Crystal; Symmetry; Method; Remark; Result
Fe₃Pd₁₃; Amm2; r²SCAN; -; "volume expansion upon N insertion 6.4 %; mean nitrogen binding energy at interstitial sites -1.26 eV; incorporated N content x (atoms/f.u.) 2; E_hull of the N-filled phase (that phase excluded from the hull) 157 meV per atom; unsigned volume change on nitrogen uptake, per atom taken up 7.41 Å³"
Na₂Sn(BO₃)₂; R-3; r²SCAN; -; mean atomic volume 10.8 A^3/atom
(111) Sb₆O₁₃ surface; Cm; r2SCAN+rVV10; may be polar; surface energy σ 1.20 J m-2
Ba₂CaI₆; P2₁/c; r2SCAN+rVV10; -; formation enthalpy -2.00 eV/atom
MnRh4; I4/m; r²SCAN; -; magnetic moment per atom 0.00 Bohr magnetons per atom
TeCl; C2/m; rev-vdW-DF2; -; magnetic moment per atom 0.00 Bohr magnetons per atom
Ti₃TaC₄; Pm-3m; r²SCAN; -; mean atomic volume 10.4 A^3/atom
ordered Hf₀.₈Ti₀.₂C; I4/m; r²SCAN; -; "modulus of rigidity (G) 190 GPa; tensile modulus 453 GPa"